clean wurtzite ZnO(10-10), Si atom (in C3H9Si; bonded to 3 C, and to O of the surface) of the adsorbed product of the step SiMe3(NMe2) → SiMe3* + NMe2*, surface coverage 0.75 nm⁻² by r²SCAN+rVV10 (remark: the product may have lower forms) -> shortest bond length Si-C 1.87 Å, longest bond length Si-C 1.89 Å, bond length Si-O (to the surface) 1.69 Å, height above the adsorbate-free surface's top heavy atom 1.8 Å
a 4-atom Au cluster on α-cristobalite SiO2(101) with 4.9 F per nm², lowest form found, unreacted with the surface by DFT (PBEsol) (remark: the same calculation in r2SCAN+rVV10 missed its lab check) -> binding energy per atom against isolated adatoms (positive if bound) 1.75 eV, energy to detach one atom as an isolated adatom 2.83 eV, energy per atom relative to the bulk metal 1.88 eV, binding energy per atom against free atoms (positive if bound) 1.86 eV, energy to split into adsorbed clusters of 2 and 2 atoms 1.44 eV
Ta(CH3)3Cl adspecies on the Al termination of Al3Ta(110) by r²SCAN+rVV10//rev-vdW-DF2 (remark: the same calculation in rev-vdW-DF2 missed its lab check) -> formation energy (against Ta(s), CH4(g), HCl(g) and H2(g)) 0.03 eV
cubic wolfram in No. 229, Si randomly substituted for W, c = 6.0/100 per lattice site, no phonons, direction-averaged by r²SCAN + Kubo-Greenwood on PBEsol geometries (remark: not checked against measurements; spin-orbit coupling, which is left out, would probably raise it) -> residual resistivity 69.9 μΩ cm, residual resistivity per defect concentration 12 μΩ cm per % of sites
N on O's site in amorphous InGaZnO4 of low density (4.75 g/cm³), at an O site originally bonded to Ga at 1.80 Å, Zn at 1.91 Å, Zn at 2.10 Å by HSE06 (relaxed in HSE06) (remark: a learned potential made the glass; not checked against measurements, and a related check on crystals missed; one site in one model) -> reaction energy of filling the O vacancy (negative if favourable) (from ½N2, charge 0 when empty and -1 when filled, Fermi level at the conduction band minimum) 0.66 eV, reaction energy of filling the O vacancy (negative if favourable) (from ½N2, charge +2 when empty and -1 when filled, Fermi level at the conduction band minimum) -1.44 eV
α-Al2O3 in R-3c, C on Al's site next to F on O's site, charge 0, atom: C with 3 O at 1.49 to 1.52 Å and 1 Al at 2.11 Å, part of the defect by r²SCAN ΔSCF (remark: such values missed their lab check) -> initial-state part of the C 1s shift (relative to C on Al's site at charge +1) -4.29 eV
OH-terminated amorphous HfO2 (6.7 OH nm⁻²), reaction PH2(tBu) → C4H10P* + H* (by P-H scission, with the H going to the surface's O; PH2(tBu) = (tert-butyl)phosphine), lateral cell area: 1.19 nm² by rev-vdW-DF2//r²SCAN+rVV10 (remark: r2SCAN+rVV10 missed its lab check on barriers; one patch of a glass that a learned potential made; other bonds change too) -> activation barrier (from the adsorbed state) 1.08 eV, transition-state energy (relative to the separated reactants) 0.20 eV
zinc-blende GaAs in F-43m, Ru on Ga's site, net spin 1 μB at charge 0 and 2 μB at charge -1 by DD-r²SCAN (remark: the spin is unsure) -> mass-weighted displacement ΔQ between the charge states (0/-1) 2.55 amu^½ Å, largest displacement of an atom between the charge states (0/-1) 0.11 Å
gas-phase reaction Y(iPr-fmd)3 + H2O → Y(OH)(iPr-fmd)2 + HiPr-fmd, iPr-fmd: N,N'-diisopropylformamidinato by ωB97M-V (remark: not checked against measurements; the saddle lies below the separated products; the reactants first form a complex; the barrier from the reactants' complex may be much higher) -> activation enthalpy at 298 K (one step, from separated reactants) -41.8 kJ/mol, Gibbs energy of activation at 298 K and 1 bar (one step, from separated reactants) 3 kJ/mol, Gibbs energy of activation at 500 K and 1 bar (one step, from separated reactants) 33 kJ/mol, Gibbs energy of activation at 700 K and 1 bar (one step, from separated reactants) 61 kJ/mol, activation entropy at 298 K and 1 bar (one step, from separated reactants) -151 J/(mol K)
InI3 adsorbed on the clean Cu(111) surface, coverage 1.14 per nm², reacted: split into In (on Cu) and 3 × I (on Cu), 3 I-In bonds opened by r²SCAN+rVV10 (remark: this method missed its lab check; counts from the monomer, though the vapour can be largely dimers; other products may be lower) -> reactive adsorption energy from the gas (negative if exothermic) -4.14 eV
hexagonal carborundum in No. 186, (2,3) SF on the (0001) plane, 6H polytype, Zhdanov notation read towards the Si face, fault repeat distance 43 Å by TASK on r²SCAN geometries (remark: not checked against measurements) -> computed band gap narrowing 0.021 eV, valence band edge relative to the perfect crystal's 0.004 eV, conduction band edge relative to the perfect crystal's -0.017 eV
entrance-channel complex of the gas-phase In(CH3)3 + HCOOH → In(HCOO)(CH3)2 + CH4 protolysis, singlet state by r²SCAN-D4//ωB97X-D3(BJ) (remark: not checked against measurements) -> enthalpy at 298 K relative to the separated reactants -52.2 kJ/mol